{"formula": "Rb3MnF6", "sg": "P-1", "xc": "PBE+U", "formation energy [eV/atom]": -2.98}
{"formula": "WMoSe2Te2", "sg": "P3m1", "case": "+0.75% uniaxial strain along [11-20]", "xc": "DFT-r2SCAN", "computed smallest direct gap [eV]": 1.165}
{"formula": "WSSe", "sg": "P-6m2", "case": "+2.4% biaxial strain in the (0001) plane, other dimensions held", "xc": "PBE+D3(BJ)", "energy relative to the unstrained cell [meV/atom]": 16.53, "mean in-plane stress, positive in tension [GPa]": 5.827}
{"formula": "CdMn2ZnTe4", "sg": "R3m", "case": "-0.8% uniaxial strain along [11-20]", "xc": "SevenNet-l3i5 (machine-learned potential)", "energy relative to the unstrained cell [meV/atom]": 0.207, "uniaxial stress, positive in tension [GPa]": -0.257}